amorphous form of InGaZnO4, O atom (bonded to 1 In and 3 Zn at 1.98 to 2.15 Å), quenched structure 8, no defects by r2SCAN (remark: such values missed their lab check; a learned potential made the glass) -> ¹⁷O quadrupolar coupling constant C_Q -2.48 MHz, asymmetry parameter η of the electric field gradient tensor 0.44